DFT results

compound; case; functional; remark; base-10 logarithm of the per-bond reaction rate in s⁻¹ under equilibrium with the gas phase (p = 1 bar, T = 25 °C)
SiOₓ glass (x = 1.75, simulated as Si40O70); reaction Si-Si + NH3 → Si-NH2 + H-Si of one molecule with one Si-Si bond, at a 2.31 Å bond chosen as representative, where the Si under attack is bound to 3 O and 1 Si and the departing Si to 3 O and 1 Si, the latter's back bonds at 104°, 112° and 113° to the bond; transition-state theory on r2SCAN+rVV10; "not checked against measurements; the glass is a bond-switching model; other bonds change too; may be several orders of magnitude too high; no tunnelling or back reaction"; -50.7